crystal & space group & theory & remark & directionally averaged hole effective mass (harmonic mean) [m₀] \\
\hline
LaAlS$_{3}$ & #167 & rSCAN & - & 0.492 \\
InAlSe$_{2}$ & #9 & BEEF-vdW & - & 0.544 \\
Zr$_{2}$GeSiO$_{8}$ & #5 & r²SCAN & doubtful & 2.921 \\
tin dioxide & #141 & r²SCAN & doubtful & 3.175 \\